Within LAK, Sr4SiP4 in P-43n is found to have an E_f of -1.2 eV per atom. Within r²SCAN+rVV10, Cu3InAlBi3 in P-1 is found to have an E_f of -0.1 eV per atom. PtSnO in P42/mmc was studied in r²SCAN+rVV10, where its E_f equals -0.9 eV per atom. Within r²SCAN, Cs2BiH in I4mm is found to have an E_f of -0.4 eV per atom. V3Fe5Zn2 in P4/mmm was studied in r²SCAN, where its E_f equals -0.1 eV per atom. Within r²SCAN+rVV10, CaLaCuMnO6 in Pc is found to have an E_f of -2.5 eV per atom. Within r²SCAN+rVV10, Pt2VO7 in P-1 (no spin) is found to have an E_f of -1.2 eV per atom. FeHfNS2 in P3m1 was studied in r²SCAN+rVV10, where its E_f equals -1.2 eV per atom. Within r²SCAN, Cu4SnTe4 in C2/m is found to have an E_f of -0.1 eV per atom. Within r²SCAN+rVV10, YGaMoO6 in Pna21 is found to have an E_f of -2.7 eV per atom. Within r²SCAN+rVV10, La2(Te2O4)(SO4)2 in P21/c is found to have an E_f of -2.1 eV per atom. NiIrTaTe2 in Pnma was studied in r²SCAN+rVV10, where its E_f equals -0.4 eV per atom.